Computed values

According to r2SCAN on HSE06 geometries, a vacancy–B defect pair (Vac_Mg–B_Mg) in rock salt MgO (charge 0, spin 1/2, about Cs symmetry, nucleus: Mg with 6 O at 2.03 to 2.14 Å, 2.14 Å from the atom with the most spin, mean of 2 alike, the higher in isotropic coupling's size of 2 such) (remark: HSE06, which gave the structure, may spread the hole too far) has an e²qQ/h for ²⁵Mg of 2.25 MHz and a N↑ − N↓ in the atom's Voronoi cell of -0.005 electrons.

At the hybrid DFT (HSE06) level, Mg on B's site next to Mg on B's site in BN [F-43m] (charge -1, spin 1/2, about C2v symmetry, nucleus: Mg with 4 N at 1.82 to 1.86 Å, part of the defect, 1.86 Å from the atom with the most spin, mean of 2 alike) shows an e²qQ/h for ²⁵Mg of 17.1 MHz, a quadrupolar asymmetry parameter η_Q of 0.08, a N↑ − N↓ in the atom's Voronoi cell of 0.016 electrons, a l = 0 projected spin population in the atom's PAW sphere of -0.002 electrons, a N_p↑ − N_p↓ in the atom's PAW sphere of 0.007 electrons and an atomic d spin population ρ_d (PAW sphere) of 0.009 electrons.

At the DD-PBE0 on HSE06 geometries level, a vacancy–Mg defect pair (Vac_N–Mg_Al) in wurtzite AlN (charge +1, spin 1/2, about Cs symmetry, nucleus: Mg with 3 N at 1.99 to 2.01 Å, part of the defect, 3.33 Å from the atom with the most spin) shows an e²qQ/h for ²⁵Mg of 23.9 MHz and a N↑ − N↓ in the atom's Voronoi cell of 0.153 electrons.

At the DD-PBE0 on HSE06 geometries level, a Mg–Mg defect pair (Mg_Al–Mg_Al) in θ-Al2O3 (charge +1, spin 3/2, on the Al site with 4 O at a mean 1.77 Å and the Al site with 6 O at a mean 1.93 Å, about C1 symmetry, nucleus: Mg with 4 O at 1.85 to 1.93 Å, part of the defect, 1.91 Å from the atom with the most spin) shows an e²qQ/h for ²⁵Mg of -11.2 MHz and a N↑ − N↓ in the atom's Voronoi cell of -0.009 electrons.